Crystal; Symmetry; Case; Theory; Remark; Result
Al3 Pd2 Y1; P6/mmm; (10-10) in-plane biaxial strain of +3%, no out-of-plane cell relaxation; HSE06; without LO-TO splitting; highest optical phonon frequency at Γ 405 cm-1
Au1 Ge2 Ni1 Y1; I-4m2; -; PET-OMat-S (machine-learned potential); -; volume 18 Å³ per atom
Ba2Sb2Se5; P21/c; -; GGA-PBEsol; -; "hole eff. mass (directional harmonic avg.) 0.504 m_e; Hill-averaged shear modulus GH 12.48 GPa; Young's modulus (Voigt–Reuss–Hill average) 31.47 GPa; Poisson's ratio (Voigt–Reuss–Hill average) 0.261; isotropic aggregate VP 2.663 km/s"
Ag1 Ti1; Pmma; +2.4% (010) biaxial strain; LAK; -; "density of states N(E) averaged over approximately EF ± 0.2 eV 0.669 states/eV per atom; average electron speed at the Fermi level 4.058 10⁵ m/s; spin polarisation in the vicinity of the Fermi level 3.72 %; maximum local spin moment 1.048 μB"